AM05 gives Heusler Ru2HfSn in Fm-3m a bulk modulus K of 219 GPa. PBE+U gives orthorhombic Sr2CaMn3O6 in Fmmm, No. 69 a magnetic moment of 0.0 μB per atom.